Computed values

RuOF₄/Ru(0001) by detailed balance with unit sticking on rev-vdW-DF2 (remark: this method missed its lab check on binding energies) → log10 k_des(200 °C) in s⁻¹ -31.1, log10 k_des(300 °C) in s⁻¹ -22.7, log10 k_des(400 °C) in s⁻¹ -16.8
Mo(N(CH3)2)4 adsorbed on Mo(111) by detailed balance with unit sticking on optB88-vdW//rev-vdW-DF2 (remark: the same calculation in rev-vdW-DF2 missed its lab check on binding energies) → log10 k_des(200 °C) in s⁻¹ -16.0, log10 k_des(300 °C) in s⁻¹ -9.5, log10 k_des(400 °C) in s⁻¹ -4.9
CH₃Cl(ads) on the mixed Si–Ti termination of C54-TiSi₂(131) (unit cell edges a < b < c) by detailed balance with unit sticking on r2SCAN+rVV10//rev-vdW-DF2 (remark: the same calculation in rev-vdW-DF2 missed its lab check on binding energies) → log10 k_des(200 °C) in s⁻¹ 5.2, log10 k_des(300 °C) in s⁻¹ 6.8, log10 k_des(400 °C) in s⁻¹ 8.0
CF₃CHO/Rh(211) by detailed balance with unit sticking on RPBE//rev-vdW-DF2 (remark: the same calculation in rev-vdW-DF2 missed its lab check on binding energies) → log10 k_des(200 °C) in s⁻¹ 10.6, log10 k_des(300 °C) in s⁻¹ 11.8, log10 k_des(400 °C) in s⁻¹ 12.7